Simulation summary

r2SCAN+DMFT at 600 K with a fixed double counting run on spinel O4V3, double counting: fixed, bands: r2scan, kelvin: 600 finished: resistivity change with the assumed scattering rate scaled by 0.1 = 8 %, S²σ (paramagnetic, DMFT, T = 600 K) = 4.8 μW/(cm K²), κ_e(600 K) from paramagnetic DMFT = 1.4 W/(m K)
r2SCAN+DMFT at 600 K with a fixed double counting run on tetragonal Ba3H2O7Ti3 in P4/mmm, double counting: fixed, bands: r2scan, kelvin: 600 finished: resistivity change with the assumed scattering rate scaled by 0.1 = 60 %
r2SCAN+DMFT at 600 K with a fixed double counting run on hexagonal Ni3Sn intermetallic in P63/mmc, double counting: fixed, bands: r2scan, kelvin: 600 finished: resistivity change with the assumed scattering rate scaled by 0.1 = 87 %
r2SCAN+DMFT at 600 K with a fixed double counting run on cubic Ti5Fe7Sb4 (titanium iron antimonide) in P-43m, double counting: fixed, bands: r2scan, kelvin: 600 finished: resistivity change with the assumed scattering rate scaled by 0.1 = 22 %, κ_e(600 K) from paramagnetic DMFT = 5.7 W/(m K)